First-principles data

## orthorhombic antimony trifluoride in #44
r2SCAN+rVV10 results
effective mass of electrons along the crystallographic c axis: 1.0 mₑ
electron mass parallel to the a-axis: 2.5 mₑ
effective electron mass in the b direction: 2.7 mₑ